DFT results

With DFT-PBEsol, we obtain for MgZn4 in I4/m (lattice parameters set to MgAl4 values) an electronic density of states near the Fermi level (within about 0.2 eV) of 0.363 states/eV per atom, an isotropically averaged Drude plasma energy of 9.590 eV, a Drude plasma frequency for light polarized in the basal plane of 9.627 eV, a Drude plasma energy ħω_p along the c axis of 9.514 eV, a ρ_0λ averaged over transport directions of 7.215 10⁻¹⁶ Ω m² and a (ρλ)_ab of 7.142 10⁻¹⁶ Ω m². Calculations on Nb3Hg in Pm-3n with DFT-HSE06 yield an electronic density of states near the Fermi level (within about 0.2 eV) of 1.243 states/eV per atom, an elastic constant C11 of 247.0 GPa, an elastic constant C12 of 140.9 GPa and an elastic constant C44 of -6.41 GPa. With DFT (LDA), we obtain for HfPtAuCu in I-4m2 an electronic density of states near the Fermi level (within about 0.2 eV) of 0.570 states/eV per atom and an average v_F of 2.238 10⁵ m/s. Calculations on TiIrGe in P-6m2 (-0.75% [0001] uniaxial strain) with DFT-HSE06 yield an electronic density of states near the Fermi level (within about 0.2 eV) of 0.470 states/eV per atom, an average v_F of 5.955 10⁵ m/s, an energy relative to the unstrained structure of 0.637 meV per atom and a uniaxial normal stress (compression negative) of -2.477 GPa. With v2-sregTM, we obtain for Mn2FeAl3 in P4/mmm ([001], [110] shear strain component = +2.25%) an electronic density of states near the Fermi level (within about 0.2 eV) of 0.582 states/eV per atom, a spin polarization near E_F of -52.62 % and a maximum spin magnetic moment on a single atom of 2.083 μB. With DFT (LDA), we obtain for InCdSb in P63mc (remark: doubtful) an electronic density of states near the Fermi level (within about 0.2 eV) of 0.543 states/eV per atom. With HSEsol, we obtain for SrPt5 in P6/mmm (biaxial ε_∥ = +2.4%, (10-10) plane) an electronic density of states near the Fermi level (within about 0.2 eV) of 0.459 states/eV per atom, an energy relative to the unstrained structure of 20.83 meV per atom and an average of the two in-plane principal stresses (tension taken as positive) of 7.503 GPa. With DFT-PBEsol, we obtain for Ni2CuGa in I4/mmm an electronic density of states near the Fermi level (within about 0.2 eV) of 0.340 states/eV per atom, an average v_F of 6.725 10⁵ m/s, a Voigt–Reuss–Hill shear modulus of 76.38 GPa, a VRH-averaged elastic modulus E of 202.4 GPa, an elastic constant C11 of 273.9 GPa and an elastic constant C12 of 130.4 GPa. With AM05+SOC, we obtain for Co2Al3 in P-3m1 an electronic density of states near the Fermi level (within about 0.2 eV) of 0.790 states/eV per atom. Calculations on Ir3Cu in R-3m (lattice parameters set to Ir3Pt values) with DFT-PBEsol yield an electronic density of states near the Fermi level (within about 0.2 eV) of 0.886 states/eV per atom and an average v_F of 5.111 10⁵ m/s. With DFT (LDA), we obtain for ZrTaSe2Te2 in P3m1 (lattice parameters set to ZrPtSe2Te2 values) an electronic density of states near the Fermi level (within about 0.2 eV) of 0.584 states/eV per atom. With DFT-PBEsol, we obtain for HfMoC in Fmmm an electronic density of states near the Fermi level (within about 0.2 eV) of 0.527 states/eV per atom, a Voigt–Reuss–Hill shear modulus of 103.6 GPa, a VRH-averaged elastic modulus E of 272.9 GPa, an isotropically averaged Drude plasma energy of 4.400 eV, a ρ_0λ averaged over transport directions of 11.38 10⁻¹⁶ Ω m² and a Hill-averaged Poisson ratio of 0.317. With DFT (LDA), we obtain for RhPdZnGa in P4mm an electronic density of states near the Fermi level (within about 0.2 eV) of 0.312 states/eV per atom and an average v_F of 6.026 10⁵ m/s. With r²SCAN+SOC, we obtain for Ir2Rh2Cu in Cm an electronic density of states near the Fermi level (within about 0.2 eV) of 0.967 states/eV per atom. With AM05, we obtain for WNbCu3Al3 in P4mm an electronic density of states near the Fermi level (within about 0.2 eV) of 0.628 states/eV per atom. Calculations on Ni2AuAl in P4/mmm (lattice parameters set to Ni2AuGa values) with OFR2 (remark: doubtful: the average over energy may be far from the value at the Fermi level itself, and can even change the other way) yield an electronic density of states near the Fermi level (within about 0.2 eV) of 0.387 states/eV per atom. With LAK, we obtain for Si2CGe in R3m an electronic density of states near the Fermi level (within about 0.2 eV) of 0.121 states/eV per atom. With optPBE-vdW, we obtain for CoAlSb in F-43m an electronic density of states near the Fermi level (within about 0.2 eV) of 0.525 states/eV per atom, an average v_F of 5.695 10⁵ m/s, a Voigt–Reuss–Hill shear modulus of 50.81 GPa, a VRH-averaged elastic modulus E of 131.9 GPa, an elastic constant C11 of 175.8 GPa and an elastic constant C12 of 74.98 GPa. With r²SCAN+SOC, we obtain for Ti4CuAg in P4/mmm (on the lattice of Ti4AuAg) an electronic density of states near the Fermi level (within about 0.2 eV) of 0.586 states/eV per atom. With optB88-vdW, we obtain for SrAgPt2Sn in I-4m2 (lattice parameters set to SrMgPt2Sn values) an electronic density of states near the Fermi level (within about 0.2 eV) of 0.494 states/eV per atom. Calculations on HfTi2B6 in P6/mmm (on the lattice of HfZr2B6) with DFT-PBEsol yield an electronic density of states near the Fermi level (within about 0.2 eV) of 0.148 states/eV per atom. Calculations on ZrPt2SSe5 in P3m1 with HSE06+D3(BJ) yield an electronic density of states near the Fermi level (within about 0.2 eV) of 0.097 states/eV per atom, a Voigt–Reuss–Hill shear modulus of 43.81 GPa, a VRH-averaged elastic modulus E of 105.6 GPa, an elastic constant C11 of 182.5 GPa, an elastic constant C12 of 47.94 GPa and an elastic constant C13 of 27.30 GPa. Calculations on LuSi in Cmcm (lattice parameters set to HfSi values) with WC yield an electronic density of states near the Fermi level (within about 0.2 eV) of 0.577 states/eV per atom. Calculations on Hf3S2SeTe3 in R3 (biaxial ε_∥ = -1%, (0001) plane) with DFT (LDA) yield an electronic density of states near the Fermi level (within about 0.2 eV) of 0.236 states/eV per atom. With DFT-r2SCAN, we obtain for Ti4CrC4 in I4/m an electronic density of states near the Fermi level (within about 0.2 eV) of 0.300 states/eV per atom, a spin polarization near E_F of 7.65 % and a maximum spin magnetic moment on a single atom of 2.450 μB. With DFT (LDA), we obtain for BaAg2AlS4 in I222 an electronic density of states near the Fermi level (within about 0.2 eV) of 0.376 states/eV per atom. With LDA (VWN), we obtain for Pt in Cmcm an electronic density of states near the Fermi level (within about 0.2 eV) of 1.775 states/eV per atom and an average v_F of 3.954 10⁵ m/s. Calculations on CdSn2ZnTe4 in C2/m with OFR2 yield an electronic density of states near the Fermi level (within about 0.2 eV) of 0.273 states/eV per atom. Calculations on NiAuIn in Imma (+3% uniaxial strain along [010], other dimensions held) with OFR2 yield an electronic density of states near the Fermi level (within about 0.2 eV) of 0.430 states/eV per atom, an energy relative to the unstrained structure of 6.484 meV per atom and a uniaxial normal stress (compression negative) of 3.918 GPa. Calculations on Sc2Te in I4/mmm (biaxial ε_∥ = +3%, (001) plane) with r²SCAN+SOC yield an electronic density of states near the Fermi level (within about 0.2 eV) of 1.035 states/eV per atom, an energy relative to the unstrained structure of 14.77 meV per atom and an average of the two in-plane principal stresses (tension taken as positive) of 3.286 GPa. With AM05, we obtain for Ca2RhPdGa in Imm2 an electronic density of states near the Fermi level (within about 0.2 eV) of 0.433 states/eV per atom. With DFT-HSE06, we obtain for hexagonal Cr2N an electronic density of states near the Fermi level (within about 0.2 eV) of 0.540 states/eV per atom.